First-principles data

Ru(0001), with a quarter layer of O in hcp hollows (2×2), surface Ru atom (bonded to 9 Ru, and to Cl of the adsorbate; 1.2 Å below the adsorbate-free surface's top heavy atom; one of 3 alike) beside reacted MoOCl4 (split into Cl3MoO (on O and Ru) and Cl (on Ru)), coverage 0.99 per nm²; r2SCAN on r2SCAN+rVV10 geometries (remark: other products may be lower); atoms-in-molecules (AIM) charge on Ru in the ground state 0.13 e; final-state Bader charge of Ru, including the core-hole charge -0.17 e; range (max − min) of Ru 3d5/2 shifts over like atoms in the initial-state approximation 0.07 eV